Calculated properties

DFT-HSE06 run on Pb2OSe [P4/nmm, tetragonal] finished: formation energy = -0.64 eV atom⁻¹
rMS-RPBEl run on La4NbZrO10 [Amm2, orthorhombic] finished: density of electronic states g(E) within roughly 0.4 eV on either side of the Fermi level = 0.369 states/eV per atom
r2SCAN+rVV10 run on ScNi5 [P6/mmm, hexagonal], +2.25% [1-100]/[11-20] shear strain finished: density of electronic states g(E) within roughly 0.2 eV on either side of the Fermi level = 0.727 states/eV per atom, spin polarization near the Fermi level = -50.94 %, max. atomic spin moment m_s = 0.474 μB
rev-vdW-DF2 run on InSiS3 [P-31m, trigonal], [1-100] axis strained uniaxially by +3% finished: average volume per atom = 22.3 Å³/atom